zircon-type ZrSiO<sub>4</sub>, substitutional Mo on the Si site (MoSi)
functional: HSE06
remark: a charge may not be stable; the carriers may be the host's own
lowest charge state that is stable: -4 e

GaAl3P4 [P-43m], interstitial Pt, an ordered alloy
functional: r2SCAN with HSE06 band edges
remark: a lower state may be missing
lowest charge state that is stable: 0.00 e

magnesium aluminate spinel [Fd-3m], Fe in an interstitial position (Fe<sub>i</sub>)
functional: DD-RSH-CAM
remark: a lower state may be missing; a charge may not be stable; this method missed its lab check
lowest charge state that is stable: -2 e